Computed values

r²SCAN+rVV10 predicts that HgCd2Te2Se (space group Cmc21) has a Hg root mean square displacement (1D RMSD) at 0 K of 0.049 Å, a Cd root mean square displacement (1D RMSD) at 0 K of 0.050 Å, a Te root mean square displacement (1D RMSD) at 0 K of 0.043 Å and a Se root mean square displacement (1D RMSD) at 0 K of 0.047 Å.

r2SCAN gives hexagonal copper(III) fluoride (CuF3) (space group No. 182) a Cu root mean square displacement (1D RMSD) at 0 K of 0.036 Å and a F root mean square displacement (1D RMSD) at 0 K of 0.058 Å.